Computed values

Formula, Symmetry, Case, experimental value, Functional, Remark, Result
β-Si3N4, P63/m, "Pb on Si's site, net spin 0 μB at charge 0 and 1 μB at charge -1", -, HSE06, "one charge is never the lowest (negative U); such barriers missed their lab check, and real ones can be far lower", "classical e⁻ capture barrier (CCD curve crossing, q_initial = 0) 0.20 eV; electron capture barrier from Marcus theory (initial charge state 0) 0.15 eV; Marcus barrier for hole capture in charge state -1 2.33 eV"
a-GaZnO (Ga:Zn = 1:5), -, "O atom (bonded to 4 Zn; 3.56 Å from the defect) at interstitial H (charge +1; as a hydroxyl; nearest metals Zn at 2.4 Å, Zn at 2.4 Å, Zn at 2.6 Å, Zn at 2.8 Å and Zn at 2.8 Å)", -, r2SCAN, "not checked against measurements; a learned potential made the glass; includes a lasting rearrangement of the glass; without the cell's charged background, about 0.2 eV higher per unit of positive charge; with the core hole its sign may differ", "O 1s BE shift (initial state only) vs. mean O BE of the defect-free film 0.15 eV; O 1s BE shift (initial state only, same atom, defective minus pristine) 0.07 eV"
bare Cu(111), -, "reaction Hf(OiPr)4 → C12H27HfO4* + H* (by C-H scission; Hf(OiPr)4 = tetraisopropoxohafnium) at a full inhibitor layer of butanethiol (bound by BuSH → C4H9S* + ½ H2; 6.1 per nm²), less one molecule per cell,, 1.48 nm² cell", -, rev-vdW-DF2//r2SCAN+rVV10, not checked against measurements; an unconfirmed saddle, "transition-state energy referenced to the reactants at infinite separation 1.23 eV; activation energy from the adsorbed state 2.00 eV; transition-state energy difference between the inhibited and uninhibited surfaces (inhibited − uninhibited, each at its best site) 1.63 eV"
polar dissociation of an isolated CF3OH molecule to CF3⁺ and OH⁻ by electron impact, -, parent molecule: trifluoromethanol, -, r2SCAN-D4//ωB97X-D3(BJ), not checked against measurements, "Eth (thermochemical, 0 K) 12.12 eV"
monoclinic ZrO2, -, yttrium at the zirconium position (YZr), -, DD-RSH-CAM, this charge state isn't settled, "nearest-neighbour Y–O distance, charge state +1 2.18 angstrom; off-center distance of the Y dopant, charge state +1 0.21 angstrom; nearest-neighbour Y–O distance, charge state -1 2.18 angstrom; off-center distance of the Y dopant, charge state -1 0.04 angstrom"
attack of OH⁻ on Si(OH)F2-CH2SiH3 (a cluster representing SiC or SiCO) with Si–C cleavage in water, -, "associative pathway, 3 additional explicit waters, etchant concentration 1 mol/L", -, ωB97M-V/SMD//B3LYP-D4, this method missed its lab check, "activation free energy at 25 °C (largest rise from the reactants or any earlier minimum) 127.6 kJ/mol; log10 of the Eyring rate constant per bond (s⁻¹) at 25 °C and 1 M etchant -9.6; log k2 (Eyring, per bond, k2 in M⁻¹ s⁻¹, 25 °C, infinite dilution) -2.9"
the reaction Ru(Me-amd)2(CO)2* → Ru(Me-amd)2(CO)* + CO* on Ru(0001), -, "Me-amd: N,N'-dimethylacetamidinate", -, optB88-vdW//rev-vdW-DF2, the same calculation in rev-vdW-DF2 missed its lab check, "energy barrier for the surface reaction from the adsorbed initial state 0.38 eV; apparent activation barrier, referenced to the gas-phase reactant -3.12 eV"
TiN, "Fm-3m, #225", "(100)-oriented surface, assuming the surface does not reconstruct", TiN (Fm-3m): work function = 4.5 eV, PBEsol, not checked against measurements, E_vac − EF 2.99 eV